Calculated properties

At the r2SCAN level, L12 ScAl₃ shows a mean Bader charge (Sc) of 1.26 e and a mean Bader charge (Al) of -0.42 e.
According to r2SCAN, LuAl (Pbcm) has a mean Bader charge (Lu) of 1.23 e and a mean Bader charge (Al) of -1.23 e.
At the r2SCAN+rVV10 level, Y₄Bi₂SbAs (P2/m) shows a mean Bader charge (Y) of 1.74 e, a mean Bader charge (Bi) of -1.65 e, a mean Bader charge (Sb) of -1.77 e and a mean Bader charge (As) of -1.88 e.
At the r2SCAN level, CsBe2ScF8 (R-3) shows a mean Bader charge (Cs) of 0.95 e, a mean Bader charge (Be) of 1.78 e, a mean Bader charge (Sc) of 2.29 e and a mean Bader charge (F) of -0.85 e.
According to r2SCAN+rVV10, C₂₀H₁₀F₄I₂N₄ (P1̄) has a mean Bader charge (C) of 0.33 e, a mean Bader charge (H) of 0.08 e, a mean Bader charge (N) of -1.28 e, a mean Bader charge (I) of 0.27 e and a mean Bader charge (F) of -0.68 e.
According to r2SCAN, NbRhIrGa (I-4m2) has a mean Bader charge (Nb) of 1.47 e, a mean Bader charge (Rh) of -0.66 e, a mean Bader charge (Ir) of -1.18 e and a mean Bader charge (Ga) of 0.37 e.
At the r2SCAN level, YCoIn2 (Cmcm) shows a mean Bader charge (Y) of 1.60 e, a mean Bader charge (Co) of -0.71 e and a mean Bader charge (In) of -0.45 e.
At the r2SCAN level, Ca2SnBiN (P4/mmm) shows a mean Bader charge (Ca) of 1.42 e, a mean Bader charge (Sn) of 0.26 e, a mean Bader charge (Bi) of -1.35 e and a mean Bader charge (N) of -1.74 e.
According to r2SCAN, La2MgIr4Sb3 (P-4m2) has a mean Bader charge (La) of 1.61 e, a mean Bader charge (Mg) of 1.56 e, a mean Bader charge (Ir) of -1.33 e and a mean Bader charge (Sb) of 0.18 e.
According to r2SCAN+rVV10, ZnInAsSe (R3m) has a mean Bader charge (Zn) of 0.77 e, a mean Bader charge (In) of 0.90 e, a mean Bader charge (As) of -0.83 e and a mean Bader charge (Se) of -0.84 e.
At the r2SCAN+rVV10 level, Cs₂CoPt₂Se₄ (Fmmm) shows a mean Bader charge (Cs) of 0.79 e, a mean Bader charge (Co) of 0.54 e, a mean Bader charge (Pt) of -0.11 e and a mean Bader charge (Se) of -0.48 e.
According to r2SCAN, LiGaSi (F4̄3m) has a mean Bader charge (Li) of 0.86 e, a mean Bader charge (Ga) of -0.29 e and a mean Bader charge (Si) of -0.57 e.
According to r2SCAN, CaCuAsO₄ (Imma) has a mean Bader charge (Ca) of 1.64 e, a mean Bader charge (Cu) of 0.66 e, a mean Bader charge (As) of 2.79 e and a mean Bader charge (O) of -1.27 e.
At the r2SCAN+rVV10 level, NbSeS (P6̄m2) shows a mean Bader charge (Nb) of 1.63 e, a mean Bader charge (Se) of -0.73 e and a mean Bader charge (S) of -0.90 e.
At the r2SCAN level, NaBi₃V₂O₁₀ (P1) shows a mean Bader charge (Na) of 0.90 e, a mean Bader charge (Bi) of 2.01 e, a mean Bader charge (V) of 2.24 e and a mean Bader charge (O) of -1.14 e.
At the r2SCAN+U level, LiPm2FeO6 (R-3) shows a mean Bader charge (Li) of 0.90 e, a mean Bader charge (Pm) of 2.22 e, a mean Bader charge (Fe) of 1.99 e and a mean Bader charge (O) of -1.22 e.
At the r2SCAN level, Ba₂MgPt₄In₃ (P4̄m2) shows a mean Bader charge (Ba) of 1.32 e, a mean Bader charge (Mg) of 1.49 e, a mean Bader charge (Pt) of -1.41 e and a mean Bader charge (In) of 0.50 e.
At the r2SCAN level, Sc₂Pt₃In₂ (C2/m) shows a mean Bader charge (Sc) of 1.66 e, a mean Bader charge (Pt) of -1.51 e and a mean Bader charge (In) of 0.61 e.
According to r2SCAN+rVV10, C₃H₆MnN₄O₄ (Pca2₁) has a mean Bader charge (Mn) of 1.59 e, a mean Bader charge (C) of 0.93 e, a mean Bader charge (O) of -1.29 e, a mean Bader charge (N) of -0.48 e and a mean Bader charge (H) of 0.45 e.
At the r2SCAN level, Li2HP3O9 (P1) shows a mean Bader charge (Li) of 0.92 e, a mean Bader charge (H) of 0.68 e, a mean Bader charge (P) of 3.87 e and a mean Bader charge (O) of -1.57 e.
According to r2SCAN, Ho₂NiAs₂ (P6₃/mmc) has a mean Bader charge (Ho) of 1.70 e, a mean Bader charge (Ni) of -0.44 e and a mean Bader charge (As) of -1.48 e.
According to r2SCAN+rVV10, C₁₆H₈F₆O₆S₂ (P1̄) has a mean Bader charge (C) of 0.28 e, a mean Bader charge (H) of 0.08 e, a mean Bader charge (O) of -1.31 e, a mean Bader charge (S) of 3.33 e and a mean Bader charge (F) of -0.67 e.
At the r2SCAN level, Sr₃Au₃Sn₈ (C2/m) shows a mean Bader charge (Sr) of 1.38 e, a mean Bader charge (Au) of -1.00 e and a mean Bader charge (Sn) of -0.14 e.
At the r2SCAN+U level, RaSr₂CoO₅ (I4/mcm) shows a mean Bader charge (Ra) of 1.60 e, a mean Bader charge (Sr) of 1.59 e, a mean Bader charge (Co) of 1.64 e and a mean Bader charge (O) of -1.28 e.